Task: estimate the a model fitted to full electron-phonon transport (PBEsol, on bands fitted to HSE06's, with spin-orbit coupling) result for Cs₂BaBr₄ in I-42d, no. 122.
Answer: best power factor with holes, as a mean over directions, by a model fitted to full matrix elements 0.8 μW/(cm K²)

Task: estimate the a model fitted to full electron-phonon transport (PBEsol, on bands fitted to HSE06's) result for CsErTe₂ in R-3m, no. 166.
Answer: best power factor with holes, as a mean over directions, by a model fitted to full matrix elements 6.6 μW/(cm K²)